We ran r2SCAN on a (0 0 1) slab of tetragonal CaPdF$_{4}$ (I4/mcm) (outermost layer a half layer of Pd, subsurface 2 F) and found that its outer atoms move out from slab middle (Pd) is -1.09 Å.